Calculated properties

formula & symmetry & functional & result & measured \\
\hline
rhombohedral NpO6Sb & R-3, No. 148 & PBEsol & wavenumber of the most intense Raman band in the region above 50 cm⁻¹ 224 cm-1; dS/dΩ of the strongest Raman line with ω > 50 cm⁻¹ 2105.9 10⁻⁹ per cm and steradian; total Raman scattering efficiency above 50 cm⁻¹ (excluding LO modes) 4575.1 10⁻⁹ per cm and steradian; integrated intensity of the dominant Raman line normalised to the sum over all lines above 50 cm⁻¹ (LO lines excluded) 46 %; highest Γ-point phonon frequency without LO–TO splitting 812 cm-1 & - \\
hexagonal H3LaO3 & P6_3/m, No. 176 & r²SCAN & wavenumber of the most intense Raman band in the region above 50 cm⁻¹ 3789 cm-1; dS/dΩ of the strongest Raman line with ω > 50 cm⁻¹ 149.1 10⁻⁹ per cm and steradian; total Raman scattering efficiency above 50 cm⁻¹ (excluding LO modes) 405.2 10⁻⁹ per cm and steradian; integrated intensity of the dominant Raman line normalised to the sum over all lines above 50 cm⁻¹ (LO lines excluded) 37 % & - \\
rhombohedral GeS3Sc & R-3, No. 148 & rev-vdW-DF2 & wavenumber of the most intense Raman band in the region above 50 cm⁻¹ 285 cm-1; highest Γ-point phonon frequency without LO–TO splitting 364 cm-1 & - \\
LiUO2(BO3) & P1 & r2SCAN+rVV10 & wavenumber of the most intense Raman band in the region above 50 cm⁻¹ 780 cm-1; dS/dΩ of the strongest Raman line with ω > 50 cm⁻¹ 625.3 10⁻⁹ per cm and steradian; total Raman scattering efficiency above 50 cm⁻¹ (excluding LO modes) 1237.2 10⁻⁹ per cm and steradian; integrated intensity of the dominant Raman line normalised to the sum over all lines above 50 cm⁻¹ (LO lines excluded) 51 %; highest Γ-point phonon frequency without LO–TO splitting 1342 cm-1 & - \\
beta-O2Pt & - & rev-vdW-DF2 & wavenumber of the most intense Raman band in the region above 50 cm⁻¹ 260 cm-1; highest Γ-point phonon frequency without LO–TO splitting 682 cm-1 & O2Pt (α, P-3m1): highest zone-centre phonon 560 cm⁻¹ (Eg, highest of Raman-active modes only, Raman scattering) \\
rhombohedral IO6Pa & R-3, No. 148 & PBEsol & wavenumber of the most intense Raman band in the region above 50 cm⁻¹ 815 cm-1; dS/dΩ of the strongest Raman line with ω > 50 cm⁻¹ 1476.3 10⁻⁹ per cm and steradian; total Raman scattering efficiency above 50 cm⁻¹ (excluding LO modes) 3022.0 10⁻⁹ per cm and steradian; integrated intensity of the dominant Raman line normalised to the sum over all lines above 50 cm⁻¹ (LO lines excluded) 49 %; highest Γ-point phonon frequency without LO–TO splitting 815 cm-1 & - \\